{"compound": "Cu3Sn4U3", "space_group": "I-43d", "system": "face: (1 0 0)", "method": "r2SCAN, with faces that PET-OMat relaxed and DFT didn't", "formation energy of a 5 nm nanoparticle (slabs relaxed with an MLIP only) [eV/atom]": -0.06}